{"compound": "Sc2MgIn", "space_group": "Fm-3m", "method": "DFT (r2SCAN)", "ΔEf [eV per atom]": -0.35}
{"compound": "antiperovskite InMn₃N", "space_group": "Pm3̄m, no. 221", "method": "DFT (r2SCAN)", "spin polarisation P of the electric current [%]": 18, "smallest unscreened plasma frequency for any polarisation direction [eV]": 4.32, "highest Drude plasma frequency along any direction [eV]": 4.32, "resistivity scaling figure of merit ρ0 × λ [10⁻¹⁶ Ω m²]": 12.3, "ρ × λ (best axis) [10⁻¹⁶ Ω m²]": 12.3, "resistivity–mean free path product along the least favorable axis [10⁻¹⁶ Ω m²]": 12.3}
{"compound": "ScCoNa₂O₄", "space_group": "P2/m, no. 10", "method": "the Bethe-Salpeter equation (on r²SCAN's bands)", "BSE-calculated electron–hole binding energy of the lowest-lying spin-singlet exciton [eV]": 1.716, "first bright exciton energy above S1 [meV]": 1372, "E(first non-dark singlet) − E(S1) [meV]": 1372, "total oscillator strength f_tot of the first bright exciton [per nm³]": 0.25, "f_osc (first bright exciton, optimal polarization) [per nm³]": 0.7, "singlet–triplet energy gap ΔEST [meV]": 670.7}
{"compound": "TaO2", "space_group": "I41/amd", "method": "r²SCAN+rVV10, for the best-conducting or the mean polarisation", "lowest plasmon energy (best-conducting or mean polarization) [eV]": 2.90}
{"compound": "Sn₃In₅", "space_group": "P2₁/m, no. 11", "method": "DFT (r2SCAN)", "calculated band gap Eg [eV]": 0.00}
{"compound": "PbSrB₈O₁₄", "space_group": "Pm, no. 6", "method": "hybrid DFT (HSE06)", "calculated minimum direct energy gap [eV]": 6.82, "calculated band gap including spin-orbit coupling [eV]": 5.59}
{"compound": "Y₄N₂S₃", "space_group": "C2/m, no. 12", "method": "G0W0 from r²SCAN", "minimum direct G0W0 band gap (r2SCAN starting point) [eV]": 2.71, "smallest vertical gap minus band gap by single-shot GW on r2SCAN orbitals [eV]": 0.06}
{"compound": "ZrLi₂Rb₂Te₄", "space_group": "P4₂/mcm, no. 132", "method": "r²SCAN, of the electrons alone, at long wavelengths", "refractive index (RI)": 2.081, "birefringence Δn": 0.026}
{"compound": "AuGa8", "space_group": "I4/mmm", "system": "wavelength: 633, thickness: 10", "method": "DFT (PBEsol)", "chroma": 0.00, "solar absorptance of a flat surface [%]": 10, "visible light transmittance of a film 10 nm thick [%]": 9, "bandwidth of hyperbolic dispersion [eV]": 0.00, "absolute reflectance anisotropy between polarizations at 633 nm [points]": 0, "volume-normalized absorption cross-section of a small spherical particle in water, averaged over λ = 400–700 nm [μm² per μm³]": 3.0}
{"compound": "LiSnBi", "space_group": "F-43m", "system": "wavelength: 250, thickness: 10", "method": "DFT (r2SCAN)", "absolute reflectance anisotropy between polarizations at 250 nm [points]": 0}
{"compound": "β-tetraphosphorus pentasulfide", "method": "DD-r²SCANH", "energy by which the lowest direct gap exceeds the band gap with the DD-r2SCANH functional [eV]": 0.00}
{"compound": "bismuth sulfoiodide", "space_group": "Pnma, no. 62", "method": "rev-vdW-DF2", "volumetric mass density [g/cm^3]": 5.99, "ΔE vs. competing phases [meV atom⁻¹]": 37, "observed": "density = 6.75 g/cm³ (paraelectric phase I, X-ray density)"}
{"compound": "HgZnI4", "space_group": "P21/m", "method": "vdW-DF-cx", "volumetric mass density [g/cm^3]": 5.67, "ΔE vs. competing phases [meV atom⁻¹]": 2}
{"compound": "IrNiLa₂Si₂", "space_group": "Imm2, no. 44", "method": "DFT (PBEsol)", "magnetic moment per atom [μ_B/atom]": 0.00}
{"compound": "SnMgBaS₄", "space_group": "I4̄, no. 82", "method": "DFT (r2SCAN)", "smallest principal value of the conduction-band effective mass tensor [m0]": 0.79, "effective electron mass mn* in the direction of largest mass [m0]": 0.89, "electron density-of-states effective mass [m0]": 0.80, "energy separation to the next conduction band at the CBM [eV]": 1.84, "closest approach in energy of the next band to the lowest conduction band in the vicinity of the CBM [eV]": 1.12, "lowest hole effective mass in any crystal direction [m0]": 1.14}
{"compound": "Cu3Au-type Pb₃Na", "method": "DFT (r2SCAN)", "volumetric mass density [g/cm^3]": 9.15, "ΔE vs. competing phases [meV atom⁻¹]": -19, "atomization energy per atom [eV per atom]": 2.55, "DOS at the Fermi level [per eV per atom]": 0.50}